First-principles data

A complex of a N self-interstitial and an Y atom occupying an Al lattice site in AlN (charge +1, spin 1, about C1 symmetry, nucleus: N with 4 Al at 1.85 to 1.91 Å, 3.61 Å from the atom with the most spin) was studied in DD-PBE0 on HSE06 geometries, where its a_iso(¹⁴N) equals 3.00 MHz, its ¹⁴N anisotropic hyperfine constant b (A∥ = a + 2b) equals 0.88 MHz, its e²Qq/h (¹⁴N) equals -0.48 MHz and its Voronoi spin population of the atom equals 0.033 electrons.
Within DD-PBE0 on HSE06 geometries, Ir on Ga's site in wurtzite GaN (P63mc) (charge +1, spin 1/2, about Cs symmetry, nucleus: N with 1 Ir at 1.97 Å and 3 Ga at 1.98 to 1.99 Å, 1.97 Å from the atom with the most spin) is found to have an a_iso(¹⁴N) of 0.38 MHz, a ¹⁴N anisotropic hyperfine constant b (A∥ = a + 2b) of 3.01 MHz, an e²Qq/h (¹⁴N) of 2.61 MHz and a Voronoi spin population of the atom of 0.056 electrons.
Within DD-PBE0 on HSE06 geometries, a complex of a N-on-B antisite and a Mg atom occupying a B lattice site in h-BN (at the measured lattice, charge 0, spin 1/2, about C1 symmetry, nucleus: N with 3 N at 1.31 to 1.41 Å, part of the defect and with the most spin) is found to have an a_iso(¹⁴N) of 45.9 MHz, a ¹⁴N anisotropic hyperfine constant b (A∥ = a + 2b) of 29.8 MHz, an e²Qq/h (¹⁴N) of -5.56 MHz and a Voronoi spin population of the atom of 0.437 electrons.